crystal  symmetry  method  crystallographic density Dx [g cm⁻³]  energy relative to competing phases [meV/atom]  E_coh [eV per atom]  total DOS at the Fermi energy [per eV per atom]
orthorhombic CaRuO3  Pnma  r2SCAN  5.54  -30  5.46  0.37